DFT results

r²SCAN predicts that CsNi₃TlSe₂ [R3̄m, rhombohedral] has a volume per atom of 26.0 Å3/atom.